Within the RPA on formation and cohesion (on r²SCAN's orbitals), AgAu₃In [P2₁/m, monoclinic] is found to have a cohesive energy in the random-phase approximation of 3.11 eV/atom.

Within the RPA on formation and cohesion (on r²SCAN's orbitals), strontium tetraborate [Pmn2₁, orthorhombic] is found to have a cohesive energy in the random-phase approximation of 6.30 eV/atom and an energy of formation from the elements within the RPA of -2.88 eV/atom. As measured, it has a formation enthalpy of -3332.6 kJ/mol (orthorhombic, 298 K).

Pd₃Te₈ [R3̄, rhombohedral] was studied in the RPA on formation and cohesion (on r²SCAN's orbitals), where its cohesive energy in the random-phase approximation equals 2.82 eV/atom and its energy of formation from the elements within the RPA equals -0.23 eV/atom.

Within the RPA on formation and cohesion (on r²SCAN's orbitals), WAl6Ge [Pm-3] is found to have a cohesive energy in the random-phase approximation of 4.06 eV/atom and an energy of formation from the elements within the RPA of -0.103 eV/atom.